otherwise adsorbate-free Si(001)-(2×1), reaction SiCl3* → SiCl2* + Cl* (decomposition of an adsorbed fragment; the group's Cl moves to a surface Si atom that is two bonds from its site, and its Si atom bonds to a surface Si atom that is two bonds from its site) at the two atoms of one dimer (Si-SiCl3 and Si-Cl), cell cross-section 2.36 nm² parallel to the surface
functional: r2SCAN+rVV10
remark: a state with two lone dangling bonds may have a lower, spin-polarized form
length of the new Cl-Si bond in the product: 2.07 Å
length of the new Si-Si bond in the product: 2.42 Å

α-cristobalite SiO2(101) with 4.9 F atoms per nm², ligand transfer F* + BCl3 → Cl* + BFCl2, which hands Cl to a top Si atom (originally bonded to 3 O and 1 F), simulation cell with a 1.63 nm² cross-section parallel to the surface
functional: r2SCAN+rVV10
length of the new Cl-Si bond in the product: 2.01 Å